Calculated properties

## V_Al on Al-terminated I4/mmm Al4Ca(112), bulk-truncated surface, most stable termination
r2SCAN results
remark: not checked against measurements; a lower path may exist; uses lower magnetic states in which it wasn't relaxed
Vineyard attempt frequency across [-110]: 120 THz
abs(ν‡), imaginary mode at the transition state, across [-110]: 2.7 THz

## aluminum monovacancy on the mixed aluminum–ruthenium termination of Os2Al3-type Ru2Al3(110), without surface reconstruction
r2SCAN results
remark: not checked against measurements; its lowest form is Ru vacancy plus Ru on Al's site; this ideal face wouldn't be stable in equilibrium; uses lower magnetic states in which it wasn't relaxed
Vineyard attempt frequency across [-110]: 87 THz
abs(ν‡), imaginary mode at the transition state, across [-110]: 3.7 THz

## single silicon atom adsorbed on the palladium-terminated (10-11) face of Pd2Si in the Fe2P structure, bulk-truncated surface, most stable termination
r2SCAN results
remark: not checked against measurements; the vibrations may not be converged with the k-points; the crystal distorts easily, so it may depend on the cell; may be far off, as the crystal is nearly unstable; the path runs obliquely to this direction
Vineyard attempt frequency across [010]: 5.6 THz

## the Si vacancy on Si-terminated MnP-type NiSi(101), top atoms shifted to the lowest form found in the cut's own cell
r2SCAN results
remark: not checked against measurements; this form of the face wouldn't be stable in equilibrium
jump attempt frequency along [010] in Vineyard's harmonic transition state theory: 1.1 THz
magnitude of the imaginary phonon frequency at the diffusion saddle point, along [010]: 2.3 THz

## adsorbed atomic Zr on Si/Zr-terminated ZrSi2(001) (C49 structure), without surface reconstruction
r2SCAN results
remark: not checked against measurements; its lowest form is Zr on Si's site plus Si adatom; a lower path may exist; uses lower magnetic states in which it wasn't relaxed; this ideal face wouldn't be stable in equilibrium
jump attempt frequency along [100] in Vineyard's harmonic transition state theory: 2.1 THz
magnitude of the imaginary phonon frequency at the diffusion saddle point, along [100]: 2.9 THz

## Ti adatom on a C54 TiSi2(111) slab terminated by Si atoms, ideal cut, with a the shortest axis and c the longest
r2SCAN results
remark: not checked against measurements; a lower path may exist; uses lower magnetic states in which it wasn't relaxed; another, rearranged cut of this plane is lower; the path runs obliquely to this direction
jump attempt frequency along [-110] in Vineyard's harmonic transition state theory: 13 THz
magnitude of the imaginary phonon frequency at the diffusion saddle point, along [-110]: 2.3 THz

## the Si adatom on Si-terminated fluorite CoSi2(111), ideal cut, lowest-energy termination
r2SCAN results
remark: not checked against measurements; its lowest form is Si on Co's site plus Co adatom; the vibrations may not be converged with the k-points; this ideal face wouldn't be stable in equilibrium
Vineyard pre-exponential factor: 570 THz

## single osmium atom adsorbed on the aluminum-terminated (111) face of OsAl in the CsCl structure, bulk-truncated surface, most stable termination
r2SCAN results
remark: not checked against measurements; uses lower magnetic states in which it wasn't relaxed; this ideal face wouldn't be stable in equilibrium
Vineyard pre-exponential factor: 9.8 THz
modulus of the imaginary vibrational frequency at the saddle point: 2.0 THz

## the Ru vacancy on hcp Ru(10-11), ideal cut, lowest-energy termination
r2SCAN results
remark: not checked against measurements; may include the magnetism of the slab's underside; uses lower magnetic states in which it wasn't relaxed
jump attempt frequency along [010] in Vineyard's harmonic transition state theory: 13 THz
magnitude of the imaginary phonon frequency at the diffusion saddle point, along [010]: 1.5 THz

## Pd2Al3 (P-3m1), V_Pd–V_Al complex
r2SCAN results
remark: not checked against measurements; a lower path may exist; an unusually large prefactor, for which the harmonic approximation is untested
Vineyard attempt frequency along c: 2200 THz

## the Cu adatom on fcc Cu(331), ideal cut
r2SCAN results
remark: not checked against measurements
jump attempt frequency along [-110] in Vineyard's harmonic transition state theory: 3.1 THz
magnitude of the imaginary phonon frequency at the diffusion saddle point, along [-110]: 2.0 THz

## the Al vacancy on Ca-terminated C15 Al2Ca(311), ideal cut, lowest-energy termination
r2SCAN results
remark: not checked against measurements; this ideal face wouldn't be stable in equilibrium
jump attempt frequency along [0-11] in Vineyard's harmonic transition state theory: 53 THz
magnitude of the imaginary phonon frequency at the diffusion saddle point, along [0-11]: 3.8 THz

## Ni adatom on Ni/Si-terminated fluorite NiSi2(331), bulk-truncated surface, most stable termination
r2SCAN results
remark: not checked against measurements; a lower path may exist; this ideal face wouldn't be stable in equilibrium
jump attempt frequency along [-110] in Vineyard's harmonic transition state theory: 9.3 THz
magnitude of the imaginary phonon frequency at the diffusion saddle point, along [-110]: 2.8 THz

## the Rh adatom on Si-terminated B20 RhSi(110), ideal cut, lowest-energy termination
r2SCAN results
remark: not checked against measurements; a lower path may exist; uses lower magnetic states in which it wasn't relaxed
Vineyard attempt frequency across [001]: 7.5 THz
abs(ν‡), imaginary mode at the transition state, across [001]: 3.2 THz

## Al adatom on Al/Ni-terminated D513 Ni2Al3(01-11), bulk-truncated surface, most stable termination
r2SCAN results
remark: not checked against measurements; this ideal face wouldn't be stable in equilibrium
Vineyard attempt frequency across [100]: 12 THz
abs(ν‡), imaginary mode at the transition state, across [100]: 1.6 THz

## Hf atom adsorbed on the Al-terminated (001) surface of D0_22 Al3Hf, most stable rearrangement of the surface atoms found with 1×1 periodicity
r2SCAN results
remark: not checked against measurements; its lowest form is Hf on Al's site plus Al adatom; uses lower magnetic states in which it wasn't relaxed
Vineyard pre-exponential factor: 3.2 THz
modulus of the imaginary vibrational frequency at the saddle point: 0.9 THz

## the Hf adatom on Al/Hf-terminated CrB-type HfAl(001), ideal cut
r2SCAN results
remark: not checked against measurements; its lowest form is Hf on Al's site plus Al adatom; uses lower magnetic states in which it wasn't relaxed; this ideal face wouldn't be stable in equilibrium
jump attempt frequency along [100] in Vineyard's harmonic transition state theory: 73 THz
magnitude of the imaginary phonon frequency at the diffusion saddle point, along [100]: 2.6 THz

## the Zr vacancy on Al/Zr-terminated L12 Al3Zr(100), ideal cut, lowest-energy termination
r2SCAN results
remark: not checked against measurements; may include the magnetism of the slab's underside; uses lower magnetic states in which it wasn't relaxed; an unusually large prefactor, for which the harmonic approximation is untested
Vineyard pre-exponential factor: 6000 THz

## Si vacancy on Ni/Si-terminated δ-Ni2Si(001), bulk-truncated surface, most stable termination
r2SCAN results
remark: not checked against measurements; its lowest form is Si vacancy plus Ni vacancy plus Ni adatom; a lower path may exist; a lower form of the defect may exist; may not be converged with the cell's size; this ideal face wouldn't be stable in equilibrium
Vineyard attempt frequency across [010]: 11 THz
abs(ν‡), imaginary mode at the transition state, across [010]: 2.2 THz

## vacancy left by removing one Al atom from the Al-terminated (111) surface of CsCl-type NiAl, bulk-truncated surface, most stable termination
r2SCAN results
remark: not checked against measurements; this ideal face wouldn't be stable in equilibrium
Vineyard pre-exponential factor: 67 THz
modulus of the imaginary vibrational frequency at the saddle point: 1.5 THz

## single aluminum adatom on the aluminum/rhodium-terminated (110) face of CsCl-structured RhAl, without surface reconstruction
r2SCAN results
remark: not checked against measurements; uses lower magnetic states in which it wasn't relaxed
jump attempt frequency along [001] in Vineyard's harmonic transition state theory: 68 THz
magnitude of the imaginary phonon frequency at the diffusion saddle point, along [001]: 2.1 THz

## Al vacancy on Al-terminated θ-CuAl2(001), bulk-truncated surface, most stable termination
r2SCAN results
remark: not checked against measurements
Vineyard pre-exponential factor: 9.8 THz
modulus of the imaginary vibrational frequency at the saddle point: 2.6 THz

## self-adatom on bcc Mo(321), without surface reconstruction
r2SCAN results
remark: not checked against measurements
jump attempt frequency along [-111] in Vineyard's harmonic transition state theory: 8.2 THz
magnitude of the imaginary phonon frequency at the diffusion saddle point, along [-111]: 2.7 THz

## the Si adatom on Ir/Si-terminated MnP-type IrSi(010), ideal cut
r2SCAN results
remark: not checked against measurements; the perfect crystal would probably distort at 0 K; this ideal face wouldn't be stable in equilibrium; the crystal distorts easily, so it may depend on the cell
Vineyard attempt frequency across [100]: 7.4 THz
abs(ν‡), imaginary mode at the transition state, across [100]: 4.7 THz

## Al3Ta(101) surface Al vacancy (D022, Al-terminated), bulk-truncated surface, most stable termination
r2SCAN results
remark: not checked against measurements; this ideal face wouldn't be stable in equilibrium
jump attempt frequency along [010] in Vineyard's harmonic transition state theory: 3.2 THz
magnitude of the imaginary phonon frequency at the diffusion saddle point, along [010]: 2.0 THz

## Lu adatom on Al-terminated L12 Al3Lu(110), bulk-truncated surface, most stable termination
r2SCAN results
remark: not checked against measurements; its lowest form is Lu on Al's site plus Al adatom; uses lower magnetic states in which it wasn't relaxed; this ideal face wouldn't be stable in equilibrium
Vineyard attempt frequency across [001]: 8.3 THz
abs(ν‡), imaginary mode at the transition state, across [001]: 1.2 THz

## the Si adatom on Si-terminated CrB-type ZrSi(010), ideal cut, lowest-energy termination
r2SCAN results
remark: not checked against measurements
Vineyard attempt frequency across [001]: 9.2 THz
abs(ν‡), imaginary mode at the transition state, across [001]: 3.6 THz

## Al3Nb(110) surface Al vacancy (D022, Al-terminated), bulk-truncated surface, most stable termination
r2SCAN results
remark: not checked against measurements
Vineyard attempt frequency across [-110]: 17 THz
abs(ν‡), imaginary mode at the transition state, across [-110]: 2.5 THz

## Al adatom on a C15 Al2Lu(100) slab terminated by Lu atoms, bulk-truncated surface, most stable termination
r2SCAN results
remark: not checked against measurements; uses lower magnetic states in which it wasn't relaxed; this ideal face wouldn't be stable in equilibrium
Vineyard attempt frequency (along the faster of two perpendicular surface axes): 34 THz
magnitude of the saddle's imaginary frequency (along the faster of two perpendicular surface axes): 3.2 THz

## single Nb adatom on the Si-terminated (10-10) surface of C40-NbSi2, most stable rearrangement of the surface atoms found with 1×1 periodicity
r2SCAN results
remark: not checked against measurements; its lowest form is Nb on Si's site plus Si adatom; a lower path may exist; may not be converged with the cell's size; uses lower magnetic states in which it wasn't relaxed
jump attempt frequency along [010] in Vineyard's harmonic transition state theory: 62 THz
magnitude of the imaginary phonon frequency at the diffusion saddle point, along [010]: 3.1 THz

## missing gold atom on the P21/m AuAl(10-1) surface terminated by both aluminum and gold, ideally truncated crystal, lowest-energy surface termination, cell angle beta of 92 degrees
r2SCAN results
remark: not checked against measurements; a lower path may exist; this ideal face wouldn't be stable in equilibrium
Vineyard attempt frequency across [010]: 19 THz
abs(ν‡), imaginary mode at the transition state, across [010]: 1.0 THz

## self-adatom on bcc W(111), without surface reconstruction
r2SCAN results
remark: not checked against measurements; this ideal face wouldn't be stable in equilibrium
Vineyard pre-exponential factor: 60 THz
modulus of the imaginary vibrational frequency at the saddle point: 2.1 THz